cubic SrI2 (Fm-3m) was studied in PW91, where its bulk elastic modulus equals 24 GPa.